Simulation summary

1. Ba3Br4Cl2 (P1): r2SCAN meta-GGA formation energy -2.70 eV/atom
2. Ga2Si2O7 (C2/c): r2SCAN meta-GGA formation energy -2.56 eV/atom
3. Ta3Mn7FeAl (P3m1): r2SCAN meta-GGA formation energy -0.08 eV/atom
4. FeIr₁₀B₃ (Fm3̄m, No. 225): r2SCAN meta-GGA formation energy -0.02 eV/atom
5. TiGeTe (Immm): r²SCAN+rVV10 formation energy -0.50 eV/atom
6. Ba₈V₇O₂₂ (R3̄m, No. 166): r2SCAN meta-GGA formation energy -3.04 eV/atom
7. KCo2Se2 (I4/mmm): r2SCAN meta-GGA formation energy -0.60 eV/atom
8. ordered Mg₀.₂₅Hg₀.₂₅Zn₀.₅Se (I4̄2m, No. 121): r2SCAN meta-GGA formation energy -0.84 eV/atom
9. CaNiAs₂ (Cmcm, No. 63): r2SCAN meta-GGA formation energy -0.77 eV/atom
10. BaAl(BO3)F2 (P-62c): r2SCAN meta-GGA formation energy -3.45 eV/atom
11. Li₆Cu₉(PO₄)₈ (P1̄, No. 2): r²SCAN+U formation energy -2.02 eV/atom
12. Ni₇As (Fm3̄m, No. 225): r2SCAN meta-GGA formation energy -0.05 eV/atom